DFT results

According to PBE+D3(BJ), monoclinic niobium platinum selenide (NbPtSe4) in P2/m has a ⟨d⟩ from the Nb site to its 6 NNs of 2.599 angstrom. According to r²SCAN, NbWTi2O8 in Cm has a ⟨d⟩ from the Nb site to its 6 NNs of 2.051 angstrom.